Simulation summary

Q: What does r²SCAN+D4+SOC give for InGaSeTe (P3m1) (-1% isotropic strain within the (0001) plane)?
A: The volume is 29.9 Å³ per atom.